We ran DFT-PBEsol on ordered AlP0.5As0.5 (No. 160) (ε_biax = -1.2% in the (0001) plane) and found that its atomic volume is 21.3 Å³ per atom.